Computed values

Q: What does rev-vdW-DF2//r2SCAN+rVV10 give for adsorbed N<sub>2</sub> on alpha-quartz SiO<sub>2</sub>(0001), 9.7 geminal SiOH/nm² (molecularly adsorbed at 0.70 per nm²) (remark: the same calculation in r2SCAN+rVV10 missed its lab check)?
A: The adsorbate binding energy E<sub>b</sub> (more negative = stronger binding) is -0.11 eV.

Q: What does ωB97M-V//r2SCAN+rVV10 give for Cl<sub>2</sub> adsorbed on H-terminated Si(110), with one H on each top Si atom (molecularly adsorbed at 0.80 per nm²) (remark: not checked against measurements; at best metastable, as a reacted form is lower in r2SCAN+rVV10)?
A: The adsorbate binding energy E<sub>b</sub> (more negative = stronger binding) is -0.14 eV.

Task: estimate the rev-vdW-DF2//r2SCAN+rVV10 result for adsorbed H<sub>2</sub> on a bare α-Al<sub>2</sub>O<sub>3</sub> (0001) surface (molecularly adsorbed at 0.73 per nm²).
Answer: adsorbate binding energy E<sub>b</sub> (more negative = stronger binding) -0.18 eV

Task: estimate the RPBE-D3//r2SCAN+rVV10 result for adsorbed CF<sub>3</sub> on a fluorinated monoclinic HfO<sub>2</sub> (-111) surface carrying 18.3 F atoms per nm² (molecularly adsorbed at 0.76 per nm²) (remark: not checked against measurements; the surface is metastable, as it has a lower form).
Answer: adsorbate binding energy E<sub>b</sub> (more negative = stronger binding) -0.07 eV